First-principles data

| formula | symmetry | case | theory | quadrupole coupling eQVzz/h of ¹¹B [MHz] | net spin on the atom (in its Voronoi cell) [electrons] |
|---|---|---|---|---|---|
| h-BN | P63/mmc | Al on B's site next to Si on B's site, at the measured lattice, charge 0, spin 1/2, about C1 symmetry, nucleus: B with 3 N at 1.43 to 1.46 Å, 2.62 Å from the atom with the most spin | r2SCAN on HSE06 geometries | 3.72 | 0.004 |